Simulation summary

Task: estimate the rev-vdW-DF2//r²SCAN+rVV10 result for the reaction [C4H9S]* + Ru(EtCp)(NC4H4) → EtCp* + [C4H9S]Ru(NC4H4) (Ru(EtCp)(NC4H4) = (ethylcyclopentadienyl)(pyrrolyl)ruthenium) at a full inhibitor layer of butanethiol (bound by BuSH → C4H9S* + ½ H2; 5.6 per nm²) on bare TiN(100) (1.78 nm² cell) (remark: not checked against measurements; from a constrained structure, not a true saddle; its electronic state is in doubt; the reference layer relaxed to a lower form).
Answer: ETS − EIS, with the adsorbed state as initial state (IS) 8.79 eV

Task: estimate the ωB97M-V//r²SCAN+rVV10 result for the reaction O-H* + Mo(cht)(CO)3 → O-Mo(CO)3(cht·H)* (Mo(cht)(CO)3 = tricarbonyl(cycloheptatriene)molybdenum) on amorphous HfO2 with 6.7 OH per nm² (1.19 nm² cell) (remark: r2SCAN+rVV10 missed its lab check on barriers; a higher saddle may lie on the way; a lower path may exist; one patch of a glass that a learned potential made).
Answer: ETS − EIS, with the adsorbed state as initial state (IS) 1.95 eV and ΔETS (vs. separated reactants) 0.69 eV

Q: What does ωB97M-V//r²SCAN+rVV10 give for the reaction O-H* + Co(iPr-amd)2 → O-Co(iPr-amd)* + HiPr-amd (Co(iPr-amd)2 = bis(N,N'-diisopropylacetamidinato)cobalt) on OH-terminated amorphous SiO₂ (4.1 OH nm⁻²) (1.45 nm² supercell) (remark: r2SCAN+rVV10 missed its lab check on barriers; from a constrained structure, not a true saddle; one patch of a glass that a learned potential made; the slab has a lower form)?
A: The ETS − EIS, with the adsorbed state as initial state (IS) is 0.61 eV and the ΔETS (vs. separated reactants) is -0.97 eV.

Task: estimate the r²SCAN+rVV10 result for the reaction Ru(chd)(CO)2* + H2 → Ru(chd)(CO)(H2)* + CO on β-Si3N4(0001) with 6.0 OH and 6.0 NH per nm², carrying the product of Ru(chd)(CO)3 → Ru(chd)(CO)2* + CO (1.50 nm² supercell) (remark: not checked against measurements; the reference surface relaxed to a lower form; the slab has a lower form).
Answer: ETS − EIS, with the adsorbed state as initial state (IS) 1.53 eV, ΔETS (vs. separated reactants) 1.45 eV, largest on-path barrier, referenced to a local minimum along the path 1.72 eV, ΔE_rxn (separated reactants → adsorbed products) 1.22 eV, E(separated products) − E(separated reactants) 1.33 eV and reaction energy for desorption of the gaseous product 0.11 eV

Task: estimate the RPBE//r²SCAN+rVV10 result for the reaction C6H18NSi2* → CH2* + C5H16NSi2* at a full inhibitor layer of hexamethyldisilazane (bound by SiMe3(NHSiMe3) → Si2C6H18N* + ½ H2; 2.0 per nm²) on bare W(110) (1.48 nm² cell) (remark: r2SCAN+rVV10 missed its lab check on layers' densities and losses; some of the layer's molecules broke further as it was packed).
Answer: barrier height 0.40 eV

Q: What does r²SCAN+rVV10 give for the reaction [C6H5N]H* + Hf(NMe2)4 → [C6H5N]Hf(NMe2)3* + HNMe2 (Hf(NMe2)4 = tetrakis(dimethylamido)hafnium) at a full inhibitor layer of aniline (bound by aniline → C6H6N* + ½ H2; 3.3 per nm²) on clean Ru(10-10) (0.92 nm² supercell) (remark: not checked against measurements; crowded by its periodic images; r2SCAN+rVV10's magnetism here may be an artefact)?
A: The ETS − EIS, with the adsorbed state as initial state (IS) is 1.59 eV.

Q: What does rev-vdW-DF2//r²SCAN+rVV10 give for the reaction Si-H* + RuO4 → Si-(RuO4·H)* on silicon (100)-(2×1) surface in which every dimer carries one NH₂ group and one hydrogen atom (NH₂ always on the same side of the row) (1.18 nm² supercell) (remark: r2SCAN+rVV10 missed its lab check on barriers; a lower path may exist; a lower, reacted state exists; an electron probably moves on adsorption)?
A: The ETS − EIS, with the adsorbed state as initial state (IS) is 0.08 eV.